Calculated properties

Task: estimate the PBE result for Ga substituting for Cd in CdZn2O3 (P3m1) (1 in 4).
Answer: ΔE$_{sub}$ -2.0 eV